Task: estimate the r2SCAN result for a Zn atom (bonded to 4 O; 3.59 Å from the defect) at interstitial H (charge +1; as a hydroxyl; nearest metals Ga at 2.3 Å, Zn at 2.6 Å, Zn at 2.6 Å, Ga at 3.0 Å and Zn at 3.3 Å) in amorphous Ga-Zn oxide (Ga:Zn = 2:1) (remark: not checked against measurements; a learned potential made the glass; without the cell's charged background, about 0.2 eV higher per unit of positive charge; with the core hole its sign may differ).
Answer: initial-state Zn 1s binding-energy shift (relative to its element's mean in the defect-free film) 0.16 eV and initial-state Zn 1s binding-energy shift (relative to the same atom without the defect) -0.02 eV